Compound, Symmetry, Theory, Remark, Formation energy [eV/atom]
MoNi4Pd2Zn, P-4m2, hybrid DFT (HSE06), doubtful: it includes the strain energy of another functional's geometry, -0.08
CuAuIn, "Imma, No. 74", PET-OMat-S (machine-learned potential), -, -0.07
CuPt4Ni3, I4/mmm, MACE-MPA-0 (machine-learned potential), -, -0.10
InB₃N₃Sb, "P3m1, No. 156", hybrid DFT (HSE06), doubtful: it includes the strain energy of another functional's geometry, -0.37
Sn6S2SeTe3, C2/m, MS-PBEl, doubtful: it includes the strain energy of another functional's geometry, -0.27
Ga2B2N3P, R3m, r2SCAN+rVV10, -, -0.48
Mo₈Pd, "I4/mmm, No. 139", hybrid DFT (HSE06), -, 0.14
Mn2Fe3Ga3, Pmmm, MACE-MPA-0 (machine-learned potential), -, -0.12